DFT results

r²SCAN with HSE06's shift predicts that amorphous Ta73La27 oxide (remark: a learned potential made the glass) has a computed Tauc band gap of 4.77 eV and a n at 633 nm of 2.039.

DFT (r2SCAN) predicts that amorphous Ta0.45Al0.22La0.2Si0.13O2.02 (remark: a learned potential made the glass) has a per-atom formation energy of -3.154 eV atom⁻¹.